First-principles data

With HSE06, we obtain for zinc titanium nitride (ZnTiN2) in I-42d a theoretical minimum direct band gap of 3.70 eV. With r2SCAN+rVV10, we obtain for NiRh4Bi5 in P4/mmm a theoretical bandgap energy of 0.0 eV. Calculations on Ba4IrO6(O2) in P3_121 with r2SCAN yield an incompressibility of 89 GPa. With r2SCAN, we obtain for Mn2CoSi3 in P3 a density ρ of 6.15 g/cm3, a formation energy with respect to competing phases of 29 meV per atom, an E_coh per atom of 4.56 eV atom⁻¹ and a N(EF) of 0.26 per eV per atom. Calculations on fresnoite (Ba2TiSi2O8) with HSE06 yield a theoretical bandgap energy of 5.9 eV. Calculations on MgSO3·5H2O in Cm with r2SCAN+rVV10 yield a net spin moment of 0.0 μ_B/atom. With r2SCAN+rVV10, we obtain for Ag5AlS4 in Cc a theoretical bandgap energy of 0.8 eV. Calculations on SrNi2O4 in P2_1/m with r2SCAN+U yield a theoretical minimum direct band gap of 0.80 eV. Calculations on ordered KCrTe1.75Se0.25 in R3m with r2SCAN+rVV10 yield a volume per atom of 28 Å³ per atom. With r2SCAN+U, we obtain for Cu3Co9O16 in C222 a heat of formation of -1.2 eV atom⁻¹. Calculations on magnesium selenide (MgSe) in I-43m with r2SCAN+rVV10 yield a heat of formation of -1.3 eV atom⁻¹. Experimentally, MgSe (rocksalt, Fm-3m) has a formation enthalpy of -272.3 kJ/mol (298 K). Calculations on Mn2NbGa in Fm-3m with r2SCAN+rVV10 yield a density ρ of 7.65 g/cm3, a formation energy with respect to competing phases of 52 meV per atom, an E_coh per atom of 4.39 eV atom⁻¹ and a N(EF) of 0.61 per eV per atom. With r2SCAN, we obtain for ordered MnNiSb0.5As0.5 in I-42d a maximum atomic magnetic moment μ_max of 3.78 μB, a magnetization of 0.99 T, an absolute value of the spin polarization at EF of 69 % and an energy by which FM order is favored over the best competing order of 170.9 meV per magnetic atom. Calculations on trisodium vanadate (Na3VO4) in P6_3mc with DD-r2SCANH yield a theoretical bandgap energy of 8.0 eV. With r2SCAN+U+rVV10, we obtain for MnFeGeO4 in Pnma a heat of formation of -1.8 eV atom⁻¹. With PBEsol, we obtain for Li5NiN2 in P-3m1 a net spin moment of 0.1 μ_B/atom. Calculations on Nb5B3 in Cmmm with r2SCAN yield a net spin moment of 0.0 μ_B/atom. Calculations on NaAg2F6 in C2/c with r2SCAN yield a shear modulus G of 13 GPa and a tensile modulus of 36 GPa. Calculations on Lu2TiO5 in I-4 with r2SCAN+U yield a theoretical bandgap energy of 3.5 eV. Calculations on Nb4P3N in Pmm2 with r2SCAN+rVV10 yield a density ρ of 6.79 g/cm3, a formation energy with respect to competing phases of 179 meV per atom, an E_coh per atom of 6.33 eV atom⁻¹ and a N(EF) of 0.08 per eV per atom. With r2SCAN+rVV10, we obtain for MgNb2RuSe6 in P6_3/mcm a heat of formation of -0.8 eV atom⁻¹. With r2SCAN+rVV10, we obtain for ordered ZnTe0.5Se0.5 in I-42d a heat of formation of -0.7 eV atom⁻¹. With r2SCAN+rVV10, we obtain for LaSnTaO6 in Pna2_1 a theoretical bandgap energy of 4.1 eV. Calculations on Pr5As2O10Cl in C2/m with r2SCAN+rVV10 (remark: 4f moments left out) yield a net spin moment of 0.0 μ_B/atom.